First-principles data

Within DFT (PBEsol), tetragonal ordered TiTa0.5Nb0.5Ru4Al2 [I4/mmm, #139] (remark: doubtful: it includes the strain energy of another functional's geometry) is found to have a formation energy from the elements of -0.70 eV atom⁻¹. A sheet of ZrS3 was studied in r2SCAN+D3(BJ)-ATM, where its average electron effective mass equals 0.55 m0. A (110) film of MnRh (about 8 Å thick, with Ti for the outermost Mn) was studied in DFT (PBEsol), where its nearest-neighbor distance averaged over all atoms equals 2.569 Å, its geometric thickness (center to center of the outermost atoms) equals 6.583 Å and its substituent–host nearest-neighbor distance in the film equals 2.595 Å. The v_O^{0} defect (next to 1 Li, 1 Nb and 1 Ta) in orthorhombic ordered LiTa0.5Nb0.5O3 [Amm2, #38] (vs. pure elements, 30 atoms/cell) was studied in DFT (PBEsol) (remark: doubtful: it includes the strain energy of another functional's geometry), where its E_form equals 5.83 eV. Within DFT (PBEsol), Cl substituting for O (site 2 of 3) in BaTa2O6 [Pbam] (4.17% Cl) is found to have a length of lattice vector a of 6.098 Å, a cell parameter along the b axis of 10.81 Å, a unit cell dimension c of 3.925 Å, a mean distance between the dopant and its 2 nearest neighbours of 2.498 Å and a per-atom volume change ΔV/V0 of 4.164 %. hexagonal ReRuB4 [P-6m2, #187] was studied in DFT (r2SCAN), where its length of lattice vector a equals 2.909 Å and its unit cell dimension c equals 7.358 Å. the monoclinic AuCuAl2(001) surface [P2_1/m, #11] (6.3 Å thick film) was studied in DFT (PBEsol), where its computed energy gap equals 0.00 eV. monoclinic Pb2GeSi3C3Sn3 [Cm, #8] was studied in DFT (r2SCAN), where its mean interatomic distance between germanium and its 4 nearest neighbouring atoms equals 2.659 Å and its mean interatomic distance between lead and its 4 nearest neighbouring atoms equals 2.827 Å. Within TPSS, the Cd_Zn^{0} defect in triclinic ordered Cd0.75Zn0.25S [P1, #1] (vs. pure elements, 32 atoms/cell) (remark: doubtful: it includes the strain energy of another functional's geometry) is found to have an E_form of 0.67 eV. the trigonal ordered In0.5Ga0.5P0.5Sb0.5(11-20) surface [P3m1, #156] (4.2 Å thick film) was studied in DFT (PBEsol), where its E_vac − E_VBM equals 5.34 eV. A neutral O interstitial in Hf5CN4 [R-3m] (30-atom cell, from the pure elements) was studied in DFT-LDA (remark: doubtful: it includes the strain energy of another functional's geometry), where its E_form equals -1.52 eV. The (11-20) surface of Ga2AlAs3 [P3m1] (10.1 Å film) was studied in DFT-LDA (remark: doubtful: it includes the strain energy of another functional's geometry), where its surface energy σ equals 0.85 J m-2. Within DFT (PBE), rhombohedral GaInO3 [R-3, #148] is found to have a computed energy gap of 1.45 eV. When GaInO3 (β-Ga2O3 type, C2/m) is measured, the band gap is 3.3 eV (approximate). Mg5Zn2Se7 [Immm] was studied in MS2 (remark: doubtful: it includes the strain energy of another functional's geometry), where its formation energy from the elements equals -1.06 eV atom⁻¹. Within TPSS, the v_Ni^{0} defect in β1-Ni3Si (32-atom simulation cell, Si-rich chemical potentials) (remark: doubtful: it includes the strain energy of another functional's geometry) is found to have an E_form of 1.34 eV. monoclinic ordered Sn0.5Si2.5N4 [Pm, #6] was studied in DFT-LDA (remark: doubtful: it includes the strain energy of another functional's geometry), where its formation energy from the elements equals -1.17 eV atom⁻¹. Ga substituting for Ni in PtNiCu6 [P4/mmm] (1 in 4) was studied in SevenNet-l3i5 (machine-learned potential), where its substitution energy equals -0.36 eV. Within DFT (PBE), HfZrTiN3 [Imm2] (remark: doubtful: it includes the strain energy of another functional's geometry) is found to have a formation energy from the elements of -1.82 eV atom⁻¹. Within DFT (r2SCAN), the v_Mo^{0} defect (next to 4 S and 2 Se) in orthorhombic ordered MoS0.5Se1.5 [Imm2, #44] (24-atom simulation cell) (remark: doubtful: the moment doesn't fit the electron count, so bands are partly filled on this k-mesh) is found to have a net spin magnetization integrated over the cell of 2.133 μ_B and a maximum spin magnetic moment on a single atom of 0.370 μ_B. orthorhombic WMo2 [Fmmm, #69] was studied in DFT (PBE), where its computed energy gap equals 0.00 eV. The v_P^{0} defect (next to 3 Al and 1 In) in trigonal In2AlP3 [P3m1, #156] (vs. pure elements, 24 atoms/cell) was studied in DFT (PBE), where its E_form equals 3.37 eV. The (001) surface of Ga2Al2GeO8 [C2/m] (22.9 Å film) was studied in MACE-MPA-0 (machine-learned potential), where its surface energy σ equals 1.15 J m-2. Within DFT (PBE), tetragonal Fe8PbSbAs2 [I4mm, #107] is found to have an electronic density of states near the Fermi level (within about 0.4 eV) of 0.869 states/eV per atom, a spin polarization ratio near the Fermi energy of -23.95 % and a maximum spin magnetic moment on a single atom of 2.493 μ_B. Within DFT (PBEsol), trigonal Al2InGa3As6 [P31m, #157] is found to have a length of lattice vector a of 6.998 Å, a unit cell dimension c of 6.661 Å, a mass density of 4.864 g/cm^3, a nearest-neighbor distance averaged over all atoms of 2.463 Å and a mean interatomic distance between arsenic and its 4 nearest neighbouring atoms of 2.484 Å.